## CH₄ adsorbed on α-cristobalite SiO₂(101) with 4.9 F per nm², associative (non-dissociative) adsorption at 0.61 nm⁻²
RPBE-D3//r2SCAN+rVV10 results
remark: not checked against measurements
adsorption energy E_ads (negative = exothermic): -0.16 eV

## ZnEt2 adsorbed on hydroxylated monoclinic ZrO2(-111), with 4.5 bridging OH per nm², associative (non-dissociative) adsorption at 0.75 nm⁻²
rev-vdW-DF2//r2SCAN+rVV10 results
remark: not checked against measurements; a bond of the surface opens
adsorption energy E_ads (negative = exothermic): -1.06 eV

## MoOBr₃ on the (110) surface of molybdenum precovered with 8.9 carbon atoms per nm², slab cell with a surface area of 1.12 nm²
r2SCAN+rVV10//rev-vdW-DF2 results
remark: the same calculation in rev-vdW-DF2 missed its lab check on clean surfaces; the surface itself rearranges; an adsorbed state may be short-lived; the layer has a lower arrangement that the search missed; may include a further rebuilding of the surface
E_ads (negative if bound): -6.05 eV
change in adsorption energy relative to the clean surface (positive = weaker binding): 0.36 eV

## SiH3(NMe2) adsorbed on bare wurtzite ZnO(10-10), associative (non-dissociative) adsorption at 0.75 nm⁻²
ωB97M-V//r2SCAN+rVV10 results
remark: not checked against measurements; at best metastable, as a reacted form is lower in r2SCAN+rVV10
adsorption energy E_ads (negative = exothermic): -1.53 eV

## PH3 adsorbed on Si(111), with one H on each top Si atom, coverage 0.87 per nm², intact
CCSD(T)-corrected RPA+rSE//r2SCAN+rVV10 results
remark: not checked against measurements
adsorption energy E_ads (negative = exothermic): -0.13 eV

## Si(nPr)Cl3 adsorbed on hydroxylated monoclinic HfO2(-111), with 2.3 terminal OH and 2.3 bridging OH per nm², associative (non-dissociative) adsorption at 0.76 nm⁻²
ωB97M-V//r2SCAN+rVV10 results
remark: not checked against measurements; at best metastable, as a reacted form is lower in r2SCAN+rVV10
adsorption energy E_ads (negative = exothermic): -1.51 eV

## adsorbed NH₃ on Ni/Si-terminated NiSi(111)
optB88-vdW//rev-vdW-DF2 results
remark: the same calculation in rev-vdW-DF2 missed its lab check
E_ads (negative if bound): -1.13 eV

## SiMe3(NEt2) adsorbed on Ru(0001), with a full layer of H in fcc hollows, coverage 0.99 per nm², intact
rev-vdW-DF2 results
remark: not checked against measurements; at best metastable, as a reacted form is lower in r2SCAN+rVV10
adsorption energy E_ads (negative = exothermic): -0.64 eV

## CH₂CO/IrSi(011), Si-terminated, axes b < a < c
rev-vdW-DF2 results
remark: this method missed its lab check
E_ads (negative if bound): -2.06 eV
E_f [CH₄(g)/H₂O(g)/H₂(g) reference]: 1.80 eV

## H₂O adsorbed on the O-precovered (12.1 nm⁻²), Si-terminated (112) surface of tetragonal MoSi₂, slab cell with a surface area of 1.24 nm²
optB88-vdW//rev-vdW-DF2 results
remark: the same calculation in rev-vdW-DF2 missed its lab check on clean surfaces; the surface itself rearranges; the layer has a lower arrangement that the search missed; may include a further rebuilding of the surface
E_ads (negative if bound): -1.32 eV
change in adsorption energy relative to the clean surface (positive = weaker binding): -0.90 eV

## NF₃ on am-Al₂O₃ with a surface OH concentration of 7.2×10¹⁴ cm⁻², associative (non-dissociative) adsorption at 0.90 nm⁻²
HSE06-D3//r2SCAN+rVV10 results
remark: not checked against measurements; one small patch, and a learned potential made the glass; the surface is metastable, as it has a lower form
adsorption energy E_ads (negative = exothermic): -0.29 eV

## 3-hexyne adsorbed on bare RuO2(110), coverage 0.85 per nm², intact
r2SCAN+rVV10 results
remark: this method missed its lab check; the slab's magnetism is unchecked; the slab's magnetism is probably much exaggerated
adsorption energy E_ads (negative = exothermic): -2.83 eV

## O₂ adsorbed on 4H-SiC(0001) with monolayer OH termination of the top Si atoms, associative (non-dissociative) adsorption at 1.02 nm⁻²
HSE06-D3//r2SCAN+rVV10 results
remark: not checked against measurements; an idealized termination
adsorption energy E_ads (negative = exothermic): -0.09 eV

## MoO₂Cl₂ on clean β-Mo₂N(001), associative (non-dissociative) adsorption at 0.69 nm⁻²
r2SCAN+rVV10 results
remark: this method missed its lab check; the surface is metastable, as it has a lower form
adsorption energy E_ads (negative = exothermic): -5.77 eV

## atomic F adsorbed on AlN(0001), with three F for every four top Al atoms, 1.00/nm² coverage
RPBE-D3//r2SCAN+rVV10 results
remark: not checked against measurements; the slab has an unscreened polarization field; a bond of the surface opens
adsorption energy E_ads (negative = exothermic): -2.66 eV
energy of adsorption from half an isolated F₂ molecule: -1.68 eV

## XeF₂ adsorbed on fluorinated β-Ga₂O₃(010) with 2.9 terminal and 8.7 bridging F per nm², associative (non-dissociative) adsorption at 0.73 nm⁻²
RPBE-D3//r2SCAN+rVV10 results
remark: not checked against measurements; the surface is metastable, as it has a lower form
adsorption energy E_ads (negative = exothermic): -0.76 eV